Simulation summary

Within PBE, the (100) surface plane of t-HfO₂ (3.5 Å thick film) is found to have an electron affinity of 2.2 eV. In experiments on HfO2 (phase not stated), the electron affinity is 2.5 eV.
The (112̄0) surface plane of MgTe₂Zn in P3m1, trigonal (4.5 Å thick film) was studied in r2SCAN+rVV10, where its electron affinity equals 2.9 eV.
Within HSE06, the (110) surface plane of NaCl-type HK (4.0 Å thick film) is found to have an electron affinity of 0.8 eV.
Within PBE+D3(BJ), a sheet of Sb₂SeTe₂ in R3m, rhombohedral (N = 2 layers) (remark: doubtful) is found to have an electron affinity of 4.9 eV.
Te substituting for S in a sheet of Hf3Se5S (1 in 4) was studied in r²SCAN, where its electron affinity equals 5.0 eV.
Within PBE+D3, the (112̄0) surface plane of AsIn₃P₂ in P3m1, trigonal (4.2 Å thick film) is found to have an electron affinity of 3.6 eV.
Within r²SCAN, the (110) surface plane of half-Heusler NiSbSc (10.7 Å thick film) is found to have an electron affinity of 3.8 eV.
Within LDA, a sheet of WMoSTe3 in Cm (3 layers) (remark: doubtful) is found to have an electron affinity of 4.9 eV.
Within PBEsol, the (010) surface plane of HfO₄Sn in Cmmm, orthorhombic (13.7 Å thick film) is found to have an electron affinity of 5.6 eV.
Within PBEsol, the (110) surface of diamond cubic Si in Fd-3m (9.6 Å film, hydrogen-capped) is found to have an electron affinity of 3.7 eV.
Within PBE+D3, a sheet of CdI2-type Se₂Sn (1 monolayer) is found to have an electron affinity of 5.2 eV. Experimentally, Se2Sn (P-3m1) has an electron affinity of 5.18 eV (n-type).
The (010) surface plane of Al₂As₂GaP in Cm, monoclinic (10.0 Å thick film) was studied in PBE, where its electron affinity equals 4.4 eV.
A sheet of PtS₄Sn in C2/m, monoclinic (N = 3 layers) was studied in PBE+D3(BJ), where its electron affinity equals 5.1 eV.
A sheet of alpha-SSn (N = 3 layers) was studied in r2SCAN+rVV10, where its electron affinity equals 3.4 eV. As measured, SSn (Pnma) has an electron affinity of 3.65 eV (single crystal, 300 K, XPS and IPES).
The (010) surface plane of PdS₂ in Pbca, orthorhombic (5.6 Å thick film) was studied in LDA, where its electron affinity equals 5.1 eV.
Within HSE06@PBE, the (100) surface plane of Cd₂S₂SeZn in I4̄m2, tetragonal (4.1 Å thick film) is found to have an electron affinity of 3.4 eV.